Computed values

Calculations on defect chalcopyrite HgAl2Te4 (2 GPa) with DFT-LDA yield a hole mass (harmonic mean over directions) of 0.225 m_e.

With DFT (PBEsol), we obtain for orthorhombic tin lead zirconium oxide (SnPbZr2O6) in Pmm2 a hole mass (harmonic mean over directions) of 0.523 m_e.

Calculations on cubic KBH4 in F-43m (-1% uniaxial strain along [110]) with WC yield a hole mass (harmonic mean over directions) of 1.427 m_e, an energy relative to the unstrained cell of 0.184 meV/atom and a uniaxial stress, positive in tension of -0.232 GPa.

With DFT (PBEsol), we obtain for rhombohedral CdZnPbGeO6 in R3 (in the CdZnSnGeO6 lattice) (remark: doubtful) a hole mass (harmonic mean over directions) of 1.690 m_e.

With DFT (PBEsol), we obtain for YAlO3 in R32 (remark: doubtful) a hole mass (harmonic mean over directions) of 1.669 m_e.

Calculations on tetragonal zirconium titanate in I-4m2 ((001)-plane biaxial strain: +1%) with PBEsol+D3(BJ)-ATM yield a hole mass (harmonic mean over directions) of 2.319 m_e, an energy relative to the unstrained cell of 2.121 meV/atom and a mean in-plane stress, positive in tension of 2.700 GPa.

Calculations on monoclinic Ge4SSe3 in Pm (2 GPa) with rev-vdW-DF2 (remark: doubtful) yield a hole mass (harmonic mean over directions) of 0.390 m_e.

With DFT (PBEsol), we obtain for orthorhombic BWO in Cmce (+1% uniaxial deformation along [001]) (remark: doubtful) a hole mass (harmonic mean over directions) of 1.617 m_e.

Calculations on orthorhombic Ca3SiSe in Imma with DFT (PBEsol) yield a hole mass (harmonic mean over directions) of 0.586 m_e.

With DFT (PBEsol), we obtain for hexagonal ZrSiC2 in P63mc a hole mass (harmonic mean over directions) of 0.203 m_e.

With r2SCAN meta-GGA, we obtain for Si5Ge7 in C2 (remark: doubtful) a hole mass (harmonic mean over directions) of 0.334 m_e.

Calculations on cubic BaTiO3 in Pm-3m with DFT-LDA (remark: doubtful) yield a hole mass (harmonic mean over directions) of 1.088 m_e.

Calculations on orthorhombic magnesium cadmium oxide (Mg2Cd3O5) in Imm2 (in the Mg2Zn3O5 lattice) with optB88-vdW yield a hole mass (harmonic mean over directions) of 1.440 m_e.

Calculations on rhombohedral Ga2Al3P3As2 in R3m ((0001)-plane biaxial strain: +0.75%) with DFT (PBE) yield a hole mass (harmonic mean over directions) of 0.226 m_e, an energy relative to the unstrained cell of 1.199 meV/atom and a mean in-plane stress, positive in tension of 1.234 GPa.

Calculations on monoclinic Ga4SiO8 in C2/m (1.5 GPa) with r2SCAN meta-GGA (remark: doubtful) yield a hole mass (harmonic mean over directions) of 4.377 m_e.

With DFT-LDA, we obtain for rhombohedral lutetium gallium aluminum selenide (LuGa2AlSe6) in R3 a hole mass (harmonic mean over directions) of 0.762 m_e.